Si(100)-(2×1):Br with one Br on each dimer atom, etch step Br2(g) → Br (near the surface, with no covalent bond to it) + Br (on its neighbour Si), with none of the surface's bonds parted, where Br isn't free, but shares its unpaired electron with Br, 2.9 Å away (the first reaction of Br2 near the Si-Si back bond of (*Si)2(*SiBr)SiBr), surface area of 1.18 nm² per cell by transition-state theory on HSE06-D3(BJ)//r²SCAN+rVV10 (remark: r2SCAN+rVV10 missed its lab check on barriers; a higher saddle may lie on the way; a lower path may exist; a spin crossing wasn't calculated; a structure isn't fully relaxed; another bond may react more easily; the saddle may be that of another motion) -> base-10 logarithm of the forward rate per unoccupied site in s⁻¹, from the gas at 1 Torr, 25 °C -22.1, base-10 logarithm of the forward rate per unoccupied site in s⁻¹, from the gas at 1 Torr, 250 °C -11.4, base-10 logarithm of the forward rate per unoccupied site in s⁻¹, from the gas at 1 Torr, 600 °C -5.6, common logarithm of the elementary-step rate constant in s⁻¹ at 25 °C, referenced to the adsorbed state -16.1, common logarithm of the elementary-step rate constant in s⁻¹ at 250 °C, referenced to the adsorbed state -3.7, common logarithm of the elementary-step rate constant in s⁻¹ at 600 °C, referenced to the adsorbed state 2.8
hydroxylated α-cristobalite SiO2(101) (single silanols, 4.9 OH/nm²), reaction O-H* + GeMe4 → O-GeMe3* + CH4 (first ligand exchange), in-plane supercell area of 1.63 nm² by transition-state theory on r²SCAN+rVV10 (remark: this method missed its lab check on barriers) -> log10 of the gas-surface reaction rate per available site (s⁻¹) at a reactant partial pressure of 1 Torr and 100 °C -14.7, log10 of the gas-surface reaction rate per available site (s⁻¹) at a reactant partial pressure of 1 Torr and 200 °C -11.3, log10 of the gas-surface reaction rate per available site (s⁻¹) at a reactant partial pressure of 1 Torr and 300 °C -9.1, log10 of the gas-surface reaction rate per available site (s⁻¹) at a reactant partial pressure of 1 Torr and 400 °C -7.6, decadic logarithm of the unimolecular rate constant (s⁻¹) for reaction of the adsorbed complex at 100 °C -9.3, decadic logarithm of the unimolecular rate constant (s⁻¹) for reaction of the adsorbed complex at 200 °C -4.9
H-covered Si(001)-2×1, reaction SiH4(g) + H* → SiH3* + H2(g) (exchange with a surface group; the two bonds swap partners) at a surface Ge atom next to Si, 2.36 nm² cell by transition-state theory on ωB97M-V//r²SCAN+rVV10 with a CCSD(T) cluster correction (remark: not checked against measurements) -> log10 of the rate in s⁻¹ per unoccupied site for gas-phase reactant at 1 Torr crossing the barrier at 400 °C -15.2, log10 of the rate in s⁻¹ per unoccupied site for gas-phase reactant at 1 Torr crossing the barrier at 600 °C -10.8, log10 of the rate in s⁻¹ per unoccupied site for gas-phase reactant at 1 Torr crossing the barrier at 800 °C -8.0, log10 of the rate in s⁻¹ per unoccupied site for gas-phase reactant at 1 Torr crossing the barrier at 1000 °C -6.1, log k (base 10, s⁻¹) referenced to the adsorbed state, T = 400 °C -8.0
H-covered 4H-SiC(000-1), reaction SiH2Cl2(g) + H* → SiH2Cl* + HCl(g) (exchange with a surface group; the two bonds swap partners) at a surface C atom, 0.98 nm² cell by transition-state theory on HSE06-D3(BJ)//r²SCAN+rVV10 (remark: not checked against measurements) -> log10 of the gas-surface reaction rate per available site (s⁻¹) at a reactant partial pressure of 1 Torr and 1100 °C -5.6, log10 of the gas-surface reaction rate per available site (s⁻¹) at a reactant partial pressure of 1 Torr and 1350 °C -4.3, log10 of the gas-surface reaction rate per available site (s⁻¹) at a reactant partial pressure of 1 Torr and 1600 °C -3.4, decadic logarithm of the unimolecular rate constant (s⁻¹) for reaction of the adsorbed complex at 1100 °C 3.0
NH2/NH-terminated β-Si3N4(0001) (6.0 NH2/nm², 6.0 NH/nm²), etch step (*N)2(*NH)Si(CH3) + H2O(g) → (*N)2Si(CH3)(OH)···*NH2 (H2O adding across the Si-N back bond (to *NH)), simulation cell of 1.50 nm² by transition-state theory on RPBE//r²SCAN+rVV10 (remark: r2SCAN+rVV10 missed its lab check on barriers) -> log10 of the forward rate per vacant site (s⁻¹) from the gas at a reactant partial pressure of 1 Torr and 25 °C -37.7, log10 of the forward rate per vacant site (s⁻¹) from the gas at a reactant partial pressure of 1 Torr and 250 °C -20.9, log10 of the forward rate per vacant site (s⁻¹) from the gas at a reactant partial pressure of 1 Torr and 600 °C -11.8
aminated monoclinic HfO2(001), with 3.8 bridging NH2 and 3.8 bridging OH per nm², etch step *Hf + *OH + HI(g) → *Hf-I + H2O(g) (HI turning OH into H2O), surface area of 1.06 nm² per cell by transition-state theory on HSE06-D3(BJ)//r²SCAN+rVV10 (remark: not checked against measurements; the products lie above the transition state; the surface is metastable, as it has a lower form) -> base-10 logarithm of the forward rate per unoccupied site in s⁻¹, from the gas at 1 Torr, 600 °C 4.2, common logarithm of the elementary-step rate constant in s⁻¹ at 25 °C, referenced to the adsorbed state 11.3, common logarithm of the elementary-step rate constant in s⁻¹ at 250 °C, referenced to the adsorbed state 11.6, common logarithm of the elementary-step rate constant in s⁻¹ at 600 °C, referenced to the adsorbed state 11.7
bare Ge(001)-(2×1) surface, biaxial strain −3.0%, reaction SiH3CH3(g) → SiH2CH3* + H* (dissociative adsorption) at the two atoms of one dimer (bare Ge and bare Ge), A = 2.41 nm² per surface cell by transition-state theory on RPBE//r²SCAN+rVV10 (remark: r2SCAN+rVV10 missed its lab check on barriers) -> log10 of the rate in s⁻¹ per unoccupied site for gas-phase reactant at 1 Torr crossing the barrier at 300 °C -5.8, log10 of the rate in s⁻¹ per unoccupied site for gas-phase reactant at 1 Torr crossing the barrier at 400 °C -4.6, log10 of the rate in s⁻¹ per unoccupied site for gas-phase reactant at 1 Torr crossing the barrier at 500 °C -3.7